{"compound": "RbAgC2", "space_group": "P42/mmc", "system": "on the lattice of CsAgC2", "method": "r2SCAN", "electron effective mass m* [mₑ]": 0.48}
{"compound": "Ag₃Au₅Al₆", "space_group": "Amm2, #38", "method": "PBEsol", "calculated VBM–CBM gap [eV]": 0.0}
{"compound": "SrNiBr₆", "space_group": "R3̄, #148", "method": "PBE0-1/3", "calculated minimum direct band gap [eV]": 2.701}
{"compound": "Ga₅Al₃As₈", "space_group": "R3m, #160", "method": "r2SCAN", "unit-cell edge length a [Å]": 4.011, "length of lattice vector c [Å]": 78.55, "density [g/cm^3]": 4.684, "⟨d_NN⟩ [Å]": 2.454, "minimum first-shell distance around As [Å]": 2.451, "largest As–ligand distance in the first coordination shell [Å]": 2.460}
{"compound": "Mo₄Zr", "space_group": "I4/m, #87", "system": "keeping the Ta₄Zr lattice", "method": "SG4", "DOS within ~0.2 eV of E_F [states/eV per atom]": 0.653}
{"compound": "Pb₄SnS₃Se₂", "space_group": "I4/mmm, #139", "system": "[110] axis strained by +2%, remaining dimensions unchanged", "method": "HSE06", "⟨d_NN⟩ [Å]": 2.948, "minimum first-shell distance around Sn [Å]": 2.971, "largest Sn–ligand distance in the first coordination shell [Å]": 3.072}
{"compound": "Ca₃Al₃Sn₂TaO₁₄", "space_group": "P321, #150", "method": "MACE-MPA-0 (machine-learned potential)", "K_0 [GPa]": 92}
{"compound": "Pt2NiAgGa4", "space_group": "Pm", "method": "HSE12s", "calculated VBM–CBM gap [eV]": 0.0}
{"compound": "In4AsPSb2", "space_group": "I-4", "system": "+0.75% shear strain between [001] and [110]", "method": "HSE06", "⟨d_NN⟩ [Å]": 2.648, "minimum first-shell distance around P [Å]": 2.578, "largest P–ligand distance in the first coordination shell [Å]": 2.585}
{"compound": "CaNi₂Al", "space_group": "P4/mmm, #123", "method": "r2SCAN", "volume per atom [Å3/atom]": 15}
{"compound": "uranium diantimonide", "space_group": "Pnma, #62", "method": "PBEsol", "min. optical phonon freq. at Γ (imag. as negative) [cm^-1]": 37.15}
{"compound": "TiTaFeCo", "space_group": "F4̄3m, #216", "system": "ε_biax = -1% in the (001) plane", "method": "PBEsol", "volume per atom [Å3/atom]": 13}
{"compound": "KCdCO₃F", "space_group": "P6̄m2, #187", "method": "LDA", "electron effective mass m* [mₑ]": 0.40}
{"compound": "La₃LuSc₂O₉", "space_group": "P3m1, #156", "system": "ε_biax = -3% in the (0001) plane", "method": "HSE06", "unit-cell edge length a [Å]": 3.603, "length of lattice vector c [Å]": 18.21, "density [g/cm^3]": 6.698, "⟨d_NN⟩ [Å]": 2.240, "minimum first-shell distance around Sc [Å]": 2.057, "largest Sc–ligand distance in the first coordination shell [Å]": 2.464}
{"compound": "C₈H₁₀FNO", "space_group": "P1̄, #2", "method": "rVV10", "remark": "doubtful", "orientationally averaged effective hole mass (harmonic average) [mₑ]": 7.319}
{"compound": "C₆H₁₄Fe₂N₄O₄Te₂", "space_group": "P1̄, #2", "method": "HSE06+D3", "calculated VBM–CBM gap [eV]": 2.3}
{"compound": "Rb₄TeSSe₄", "space_group": "Cm, #8", "system": "ε_biax = +1.6% in the (100) plane", "method": "HSE06", "calculated minimum direct band gap [eV]": 1.787}
{"compound": "Co2BiAsS2", "space_group": "P21", "method": "PBEsol", "K_0 [GPa]": 136}
{"compound": "B2 calcium oxide", "system": "at 2 GPa", "method": "PBEsol", "electron effective mass m* [mₑ]": 0.57, "experimental value": "CaO (phase not stated) at ambient pressure: electron mass = 0.5 m_e (700 K, Hall mobility)"}
{"compound": "Sc₃Y₂Ga₂N₇", "space_group": "R3m, #160", "method": "GW (G0W0 from r²SCAN)", "calculated minimum direct band gap [eV]": 1.806}
{"compound": "CoOBr", "space_group": "Pmmn", "method": "r2SCAN", "calculated minimum direct band gap [eV]": 0.615}
{"compound": "V₃MnGa₂C₂", "space_group": "P3̄m1, #164", "system": "P3̄m1 ordering, 0% unlike pairs", "method": "PBEsol", "volume per atom [Å3/atom]": 12}
{"compound": "RuCo₄NiGa₂", "space_group": "R3̄m, #166", "method": "PBEsol", "volume per atom [Å3/atom]": 12}
{"compound": "CsCl-type CsBr", "space_group": "Pm-3m", "method": "HSE06", "electron effective mass m* [mₑ]": 0.32}